When InAlP2 in P-4m2 is calculated with PBEsol+D3(BJ)-ATM+SOC (remark: without LO-TO splitting), the highest-frequency Γ mode without LO–TO splitting is 432 cm^-1.
We ran SevenNet-l3i5 (machine-learned potential) on famatinite Cu3SbS4 in I-42m (-1% uniaxial strain along [100]) and found that its strain energy is 0.192 meV per atom and its σ_uniaxial (tensile > 0) is -0.297 GPa.
We ran DFT (PBEsol) on Cs2O8IBr in I-4m2 (+1.5% biaxial strain in the (001) plane, other dimensions held) and found that its lowest zone-center optical phonon frequency (negative if imaginary) is -37.38 cm^-1, its mean clamped-ion dielectric constant is 2.547, its long-wavelength index of refraction (isotropic average) is 1.596 and its ne − no is -0.009.
We ran AM05 on Cu2ZnSnS4 in P-42m and found that its calculated bandgap is 0.00 eV.